| Formula | System | Functional | Remark | Result |
|---|---|---|---|---|
| α-cristobalite SiO2(101) with 4.9 single silanols per nm² | HfCl4 adsorbed, 1.63 nm² cell | transition-state theory on rev-vdW-DF2//r2SCAN+rVV10 | not checked against measurements | Ea(molecular desorption, 250 °C) in the Arrhenius rate law 0.83 eV; log10[k_des,mol (s⁻¹)] at 150 °C 7.9; log10[k_des,mol (s⁻¹)] at 250 °C 9.9; log10[k_des,mol (s⁻¹)] at 350 °C 11.1; log10[k_des,mol (s⁻¹)] at 450 °C 12.0 |
| clean W(110) | MoCl5 adsorbed on a full inhibitor layer of benzotriazole (bound by benzotriazole → C6H5N3*; 2.0 per nm²), less one molecule per cell,, 1.48 nm² cell | transition-state theory on r2SCAN+rVV10 | not checked against measurements; with estimated vibrations | Ea(molecular desorption, 400 °C) in the Arrhenius rate law 6.68 eV; log10 A (s⁻¹), molecular desorption, 400 °C 18.7; log10[k_des,mol (s⁻¹)] at 250 °C -45.7; log10[k_des,mol (s⁻¹)] at 400 °C -31.4; log10[k_des,mol (s⁻¹)] at 550 °C -22.3 |
| clean Ru(0001) | dicarbonyl(cyclopentadienyl)(ethyl)ruthenium adsorbed on a full inhibitor layer of acetylacetone (enol) (bound by Hacac → C5H7O2* + ½ H2; 2.5 per nm²), less one molecule per cell,, 1.57 nm² cell | transition-state theory on rev-vdW-DF2//r2SCAN+rVV10 | not checked against measurements; it binds more strongly between the inhibitors; rates may be too high at low temperature; with estimated vibrations | Ea(molecular desorption, 250 °C) in the Arrhenius rate law 0.63 eV; log10[k_des,mol (s⁻¹)] at 150 °C 10.4; log10[k_des,mol (s⁻¹)] at 250 °C 11.8; log10[k_des,mol (s⁻¹)] at 350 °C 12.8 |
| amorphous Si3N4 with 4.3 NH2 and 4.3 NH per nm² | RuO4 adsorbed on a full inhibitor layer of butylamine (bound by BuNH2 → C4H11N*; 1.7 per nm²), less one molecule per cell,, 1.16 nm² cell | transition-state theory on HSE06-D3(BJ)//r2SCAN+rVV10 | not checked against measurements; a better pose may have been missed; one patch of a glass that a learned potential made; the adsorbed precursor is ionized, so this holds only at about one per cell; the slab has a lower form; with estimated vibrations | Ea(molecular desorption, 250 °C) in the Arrhenius rate law 0.68 eV; log10[k_des,mol (s⁻¹)] at 150 °C 7.3; log10[k_des,mol (s⁻¹)] at 250 °C 8.8; log10[k_des,mol (s⁻¹)] at 350 °C 9.9 |
| a-Al2O3 (7.2 OH/nm²) | Mo(CO)6 adsorbed on a full inhibitor layer of (dimethylamino)trimethylsilane (bound by SiMe3(NMe2) + H* → SiC3H9* + C2H7N; 2.7 per nm²), 1.11 nm² cell | transition-state theory on r2SCAN+rVV10 | not checked against measurements; one patch of a glass that a learned potential made; the slab has a lower form; with estimated vibrations | Ea(molecular desorption, 250 °C) in the Arrhenius rate law 0.51 eV; log10 A (s⁻¹), molecular desorption, 250 °C 16.4; log10[k_des,mol (s⁻¹)] at 150 °C 10.3; log10[k_des,mol (s⁻¹)] at 250 °C 11.5; log10[k_des,mol (s⁻¹)] at 350 °C 12.3 |